Simulation summary

Compound; Functional; Remark; Result
Fm-3m Al(111) on P-6m2 NbN(10-10); r²SCAN+rVV10; -; "work of separation 2.11 J/m²; shortest distance across 1.88 Å; contact potential -1.47 eV"
Sm(0001)/TaAs2(100), lattice match 2; r²SCAN+rVV10; -; "work of separation 3.22 J/m²; shortest distance across 2.75 Å; contact potential -1.62 eV"
TaO2(100)/MgO(100); r²SCAN+rVV10; this method failed a lab check: work of separation; work of separation 1.43 J/m²
As2O5(110)/rhombohedral Al2O3(0001), lattice match 2; r²SCAN+rVV10; -; "work of separation 1.60 J/m²; shortest distance across 1.76 Å; interface dipole 1.68 eV"
Sr2ZnN2(001)/CaH2(011); r²SCAN+rVV10; -; "work of separation 0.892 J/m²; shortest distance across 2.33 Å; interface dipole -2.01 eV"
Ag(100)/HfC(100), lattice match 2; r²SCAN+rVV10; -; "work of separation 1.60 J/m²; shortest distance across 2.35 Å; contact potential 0.0228 eV"
SiSe2(010)/PbZrO3(001); r²SCAN+rVV10; -; "work of separation 0.401 J/m²; shortest distance across 3.08 Å; interface dipole -0.642 eV"
Zr2Se(010)/Al(111), lattice match 2; r²SCAN+rVV10; -; "work of separation 2.26 J/m²; shortest distance across 2.63 Å; contact potential -0.465 eV"